First-principles data

Crystal	System	Method	Remark	l = 0 component of the spin population in the atom's PAW augmentation sphere [electrons]	p-electron spin moment of the atom within its PAW sphere [electrons]
amorphous InGaZnO₄ quenched at 3 K/ps	O atom (neighbours Ga at 1.97 Å (which has 3 O), In at 2.20 Å (5 O), In at 2.23 Å (4 O), In at 2.37 Å (6 O); 2.64 Å from the defect) at an O vacancy (charge +1; the missing O was bonded to 1 In, 1 Ga and 2 Zn; nearest metals Ga at 1.8 Å, Zn at 1.9 Å, In at 2.5 Å, Zn at 2.8 Å and Ga at 3.6 Å)	HSE06 on r2SCAN geometries	a learned potential made the glass; it may ionize in a larger cell; this form is never the stable one in HSE06	0.011	0.041